DFT results

At the r²SCAN level, CaNi5As3 (space group Cmcm) shows an unscreened Drude plasma frequency ħω_p of 2.56 eV, a minimum unscreened plasma energy over polarizations of 2.23 eV, a lowest volume plasmon energy E<sub>p</sub> of 17.59 eV, a plasmonic quality factor −ε<sub>1</sub>/ε<sub>2</sub> at 633 nm of 0.24, a total solar absorptance of an opaque surface of 43 % and a daylight transmittance of a 10 nm film of 32 %.
According to r²SCAN, AlLaGe (space group #194) has a La 5d projected DOS at the Fermi level (states/eV per La atom) of 0.28, a La 4f projected DOS at the Fermi level (states/eV per La atom) of 0.093, an Al 3p projected DOS at the Fermi level (states/eV per Al atom) of 0.12, a Ge 4s projected DOS at the Fermi level (states/eV per Ge atom) of 0.052 and a Ge 4p projected DOS at the Fermi level (states/eV per Ge atom) of 0.085.